- polar Pca2₁ phase of Hf$_{0.5}$Zr$_{0.5}$O$_2$ with 3.12 cat.% Si, zero stress, single Zr$_{16}$Hf$_{15}$SiO$_{64}$ SQS, homogeneous polarization switching via the tetragonal phase: r2SCAN+rVV10 mean anion displacement relative to the cations 0.534 Å, mean effective charge of an anion over its switching displacement -1.95 e